Simulation summary

compound & symmetry & method & result \\
\hline
Ti-Cu-Bi compound Ti8CuBi2 & C2/m & r2SCAN meta-GGA & volume 18.0 Å³ per atom \\
RuSeS & P213 & r2SCAN meta-GGA & electrons per atom (filled shells, Ru 4d) 7.2; band centre from the valence band top (filled shells, Ru 4d) -1.67 eV; electrons per atom (filled shells, Se 4p) 4.1; band centre from the valence band top (filled shells, Se 4p) -3.99 eV; electrons per atom (filled shells, S 3p) 4.2; band centre from the valence band top (filled shells, S 3p) -4.26 eV \\
SbO2F & Pnna & r2SCAN meta-GGA & gap slope with pressure 37.6 meV/GPa; computed gap slope with log volume -1.92 eV; computed least direct gap slope with log volume -4.32 eV; hydrostatic bulk modulus 51.0 GPa \\
Y-Au-In compound YAu4In & P4/mmm & HSE06 hybrid DFT & computed band gap 0.00 eV \\
Mg-Pd-Sn compound Mg3PdSn & Pmma & r2SCAN meta-GGA & states at Fermi level with spin-orbit coupling 0.28 per eV per atom \\
K2Cu3Zn(PO4)3F & P21/m & HSE06 hybrid DFT & sizes of the largest moments within atomic spheres (Cu) 0.77 μB \\
Rh3SnB & R-3m & r2SCAN meta-GGA & energy of formation -0.41 eV per atom \\
Zr-Ti-Zn compound ZrTiZn & P4/nmm & r2SCAN meta-GGA & volume 18.1 Å³ per atom \\